DFT results

BaSrTi2O6 in P4/mmm; PBEsol (remark: doubtful: it includes the strain energy of another functional's geometry); formation energy from the elements: -3.25 eV/atom
FeCoSn2 in P6/mmm; PBEsol; formation energy from the elements: -0.13 eV/atom
trigonal V6BC3 in P-3m1, #164; PBE; formation energy from the elements: -0.41 eV/atom
CuGaO2 in P3m1; PBE; formation energy from the elements: -1.04 eV/atom
hexagonal Na3Li3MnO4 (sodium lithium manganese oxide) in P63mc, #186; PBE+U; formation energy from the elements: -1.70 eV/atom
rhombohedral NaBiS2 (sodium bismuth sulfide) in R-3m, #166; PET-OMat-S (machine-learned potential); formation energy from the elements: -0.75 eV/atom
cubic NaNbO3 (sodium niobium oxide) in Pm-3m, #221; PBEsol; formation energy from the elements: -2.59 eV/atom; vs expt.: NaNbO3 (orthorhombic, Pbcm): formation enthalpy = -1287 kJ/mol (298 K)
tetragonal Pt-Ag-In compound Pt6AgIn in P4/mmm, #123; r2SCAN; formation energy from the elements: -0.20 eV/atom
hexagonal TaMoS4 (tantalum molybdenum sulfide) in P-6m2, #187; r2SCAN (remark: doubtful: it includes the strain energy of another functional's geometry); formation energy from the elements: -1.08 eV/atom
orthorhombic Ba4CaZr5O15 (barium calcium zirconium oxide) in Cmmm, #65; BLYP (remark: doubtful: it includes the strain energy of another functional's geometry); formation energy from the elements: -3.51 eV/atom
tetragonal SrPbSn2O6 (strontium lead tin oxide) in I-42m, #121; vdW-DF2 (remark: doubtful: it includes the strain energy of another functional's geometry); formation energy from the elements: -1.84 eV/atom
monoclinic HfTiW2Si4 (hafnium titanium tungsten silicide) in Pm, #6; LAK (remark: doubtful: it includes the strain energy of another functional's geometry); formation energy from the elements: -0.25 eV/atom
hexagonal AuGaS2 (gold gallium sulfide) in P-6m2, #187; LDA; formation energy from the elements: -0.08 eV/atom
NbMo2Si6 in C222; PBE; formation energy from the elements: -0.49 eV/atom
orthorhombic Nb3TaCN3 in Pmm2, #25; r2SCAN; formation energy from the elements: -1.04 eV/atom
tetragonal Mo-Fe compound MoFe in P4/mmm, #123; r2SCAN (remark: doubtful: it includes the strain energy of another functional's geometry); formation energy from the elements: 0.22 eV/atom